{"formula": "Au₂RbCsO₂", "sg": "Immm", "xc": "r2SCAN+D3(BJ)-ATM", "mean electron effective mass [m_e]": 0.34}
{"formula": "IrRu₄", "sg": "R-3m", "case": "(10-11) surface, 4.6 Å film", "xc": "HSE06", "remark": "doubtful: it includes the strain energy of another functional's geometry", "surface energy [J/m2]": 3.01}
{"formula": "ordered BaMg₀.₇₅Zn₀.₂₅", "sg": "P4/mmm", "case": "neutral vacancy on the zinc sublattice, 32-atom cell, from the pure elements", "xc": "HSE06", "remark": "doubtful: it includes the strain energy of another functional's geometry", "formation energy [eV]": 0.52}
{"formula": "Ag₃AuY₂", "sg": "P4mm", "case": "(110) surface, 7.8 Å film", "xc": "PBEsol", "density of states within about 0.2 eV of the Fermi level [states/eV per atom]": 0.688}
{"formula": "α-MgCl2", "sg": "R-3m", "case": "sheet, 4 layers", "xc": "PBEsol+D3", "theoretical smallest direct gap [eV]": 5.646, "measured": "bulk MgCl2 (R-3m): band gap 9.2 eV"}
{"formula": "Fe₂Cs₄O₅", "sg": "C2/c", "case": "iron-site magnesium, 1 in 8", "xc": "r2SCAN", "remark": "not the ground state", "net spin moment of the cell [μB]": 34, "largest spin moment on one atom [μB]": 3.732}
{"formula": "Ru₂VMg", "sg": "P4/mmm", "xc": "r2SCAN", "volume [Å³/atom]": 14.1}
{"formula": "Ti₃Ge", "sg": "Pm-3n", "case": "neutral vacancy on the germanium sublattice, 32-atom cell, Ge-rich", "xc": "HSE06", "remark": "doubtful: it includes the strain energy of another functional's geometry", "formation energy [eV]": 4.52}
{"formula": "Zr2Ti2N3", "sg": "C2/m", "xc": "r2SCAN", "shortest distance between two atoms [Å]": 2.063}
{"formula": "Co₅Fe₂Ge", "sg": "Pbam", "case": "(100) surface, 9.7 Å film", "xc": "PBEsol", "density of states within about 0.2 eV of the Fermi level [states/eV per atom]": 0.943, "spin polarisation near the Fermi level [%]": -36.87, "largest spin moment on one atom [μB]": 2.928}
{"formula": "Au₃Rh₂NiAg₆", "sg": "Cmmm", "xc": "LDA", "theoretical band gap [eV]": 0.00}
{"formula": "TlTaF6", "sg": "Fm-3m", "case": "V substituting for Ta, 1 in 4", "xc": "r2SCAN", "theoretical widest gap near the Fermi level [eV]": 2.693, "theoretical gap between filled and empty levels [eV]": 2.457}
{"formula": "V₂Mo₂S₇Se", "sg": "P3m1", "xc": "r2SCAN+D3(BJ)", "density of states within about 0.4 eV of the Fermi level [states/eV per atom]": 0.170, "spin polarisation near the Fermi level [%]": -39.50, "largest spin moment on one atom [μB]": 1.073}
{"formula": "GST124", "sg": "R-3m", "case": "neutral antisite germanium on the antimony sublattice, 28-atom cell, from the pure elements", "xc": "r2SCAN", "formation energy [eV]": 0.00}
{"formula": "Ti3Ni", "case": "(001) film, about 8 Å thick, with Pt for the outermost Ni", "xc": "v2-sregTM", "net magnetic moment [μB/atom]": 0.16}
{"formula": "Al₃InAs₃Sb", "sg": "R3m", "case": "(11-20) surface, 8.4 Å film", "xc": "r2SCAN", "theoretical band gap [eV]": 1.29}
{"formula": "Mo₂LaRbO₈", "sg": "P4/nnc", "case": "neutral vacancy on the molybdenum sublattice, 24-atom cell", "xc": "LDA", "net spin moment of the cell [μB]": 2, "largest spin moment on one atom [μB]": 0.504}
{"formula": "Ag2GeTe3", "sg": "Cc", "xc": "HSEsol+SOC", "theoretical smallest direct gap [eV]": 0.161}
{"formula": "Ga5P2AsSb2", "sg": "Imm2", "case": "(010) surface, 8.1 Å film", "xc": "WC", "theoretical band gap [eV]": 0.57}
{"formula": "Au₂AgCa₃PSb₂", "sg": "Amm2", "xc": "r2SCAN", "formation energy [eV/atom]": -0.81}
{"formula": "Ni₂BaGe", "sg": "R-3m", "xc": "MACE-MPA-0 (machine-learned potential)", "remark": "without LO-TO splitting", "highest zone-center phonon frequency [cm-1]": 216}
{"formula": "PtSeTe", "sg": "P-3m1", "case": "2D slab, 3 layers", "xc": "LDA", "density of states within about 0.2 eV of the Fermi level [states/eV per atom]": 0.333}
{"formula": "Ga₂Fe₃", "sg": "R-3m", "xc": "PBEsol", "density of states within about 0.4 eV of the Fermi level [states/eV per atom]": 0.700, "spin polarisation near the Fermi level [%]": -28.30, "largest spin moment on one atom [μB]": 2.255}
{"formula": "Y2ScAu", "sg": "Imm2", "case": "(010) surface, 10.2 Å film", "xc": "r2SCAN", "surface energy [J/m2]": 1.03}